First-principles data

Crystal & Space group & System & Theory & Remark & Result \\
\hline
zircon-type scandium orthovanadate & - & Vac$_{V}$ defect, in the growth environment that most promotes this defect & r2SCAN with HSE06 band edges & further charges may be stable & defect formation energy at mid-gap 5.74 eV \\
K$_{2}$NaInSb$_{2}$(110) slab & Cmce & K termination above Sb and In & r2SCAN+rVV10 & - & energy separation of unfilled surface states below the conduction-band bottom 0.12 eV; mean of the two principal surface stresses (tension positive) 0.1 N/m \\